PBEsol (partly with r2SCAN force constants) + T-matrix run on monoclinic gallium sesquioxide, P_O defect, P relaxed away from the threefold O site next to two tetrahedrally coordinated Ga atoms, charge state -1 (remark: not checked against measurements; the defect's scattering is probably a little low; a charged defect's resonance can depend on the cell's size) finished: ν_res, lowest resonant scattering frequency of phonons, sharp or broad, from phase shifts = 2.7 THz